DFT results

We ran PBEsol on HSE06 geometries on the Be–vacancy complex (Be_Al–V_N) in wurtzite aluminium nitride [P63mc] (charge +1, spin 1/2, about Cs symmetry, nucleus: Al with 3 N at 1.84 to 1.85 Å, with the most spin, mean of 2 alike) (remark: the isotropic part lacks core polarization) and found that its isotropic ²⁷Al HFCC is 102 MHz and its axial part b of the aluminum-27 hyperfine interaction (A∥ = A_iso + 2b) is 15.2 MHz.

When the F–La complex (F_O–La_Al) in corundum (aluminium oxide) (charge 0, spin 1/2, about C1 symmetry, nucleus: Al with 5 O at 1.78 to 2.07 Å, 2.79 Å from the atom with the most spin) is calculated with DD-PBE0 on HSE06 geometries (remark: this charge is never the stable one; the isotropic part lacks core polarization), the isotropic ²⁷Al HFCC is 58.4 MHz and the axial part b of the aluminum-27 hyperfine interaction (A∥ = A_iso + 2b) is 4.93 MHz.